First-principles data

Na6S5O (P31m), -1.5% biaxial strain in the (0001) plane, other dimensions held by PBEsol -> average nearest-neighbor distance 2.257 angstrom, minimum first-shell distance around O 1.713 angstrom, distance from O to its farthest first-shell neighbor 1.713 angstrom
CsTlTiF6 (P3m1), -3% uniaxial strain along [11-20], other dimensions held by PBEsol -> average nearest-neighbor distance 2.114 angstrom, minimum first-shell distance around Tl 2.867 angstrom, distance from Tl to its farthest first-shell neighbor 3.056 angstrom
Al2In2P3As (R3m, No. 160), on the lattice of In2Ga2P3As by r2SCAN -> average nearest-neighbor distance 2.442 angstrom, mean bond length between the Al site and its 4 nearest neighbours 2.423 angstrom
SnSi6C7 (R3m), +2% biaxial strain in the (11-20) plane, other dimensions held by PBE -> average nearest-neighbor distance 1.936 angstrom, minimum first-shell distance around Sn 2.080 angstrom, distance from Sn to its farthest first-shell neighbor 2.269 angstrom
Na3VO4 (I-42m), +2.4% biaxial strain in the (001) plane, other dimensions held by PBEsol -> average nearest-neighbor distance 1.960 angstrom, minimum first-shell distance around V 1.727 angstrom, distance from V to its farthest first-shell neighbor 1.727 angstrom
trigonal tellurium, +1.5% biaxial strain in the (0001) plane, other dimensions held by PBE+D3(BJ) -> average nearest-neighbor distance 2.910 angstrom, minimum first-shell distance around Te 2.910 angstrom, distance from Te to its farthest first-shell neighbor 2.910 angstrom
ZnMn3Te4 (P-3m1), on the lattice of CdMn3Te4 by PBE -> average nearest-neighbor distance 2.899 angstrom, mean bond length between the Zn site and its 8 nearest neighbours 3.027 angstrom
TiSSe (P3m1, No. 156), on the lattice of HfSSe by PBE+D3(BJ) -> average nearest-neighbor distance 2.508 angstrom, mean bond length between the Ti site and its 6 nearest neighbours 2.537 angstrom
Sb2SeTe2, two-dimensional crystal, +1% biaxial strain in its plane by PBE -> average nearest-neighbor distance 3.018 angstrom, separation of the outermost nuclei along the surface normal 7.026 angstrom, minimum first-shell distance around Sb 3.011 angstrom, distance from Sb to its farthest first-shell neighbor 3.045 angstrom
tin(II) sulfide (Fm-3m, No. 225), on the lattice of SnSe by PBEsol -> average nearest-neighbor distance 2.977 angstrom, mean bond length between the S site and its 6 nearest neighbours 2.977 angstrom
Hg2TeS (R-3m, No. 166), on the lattice of In2TeS by PBE -> average nearest-neighbor distance 2.952 angstrom, mean bond length between the Hg site and its 6 nearest neighbours 3.000 angstrom
NiAs-type aluminium phosphide, +1% biaxial strain in the (0001) plane, other dimensions held by PBEsol -> average nearest-neighbor distance 2.531 angstrom, minimum first-shell distance around P 2.531 angstrom, distance from P to its farthest first-shell neighbor 2.531 angstrom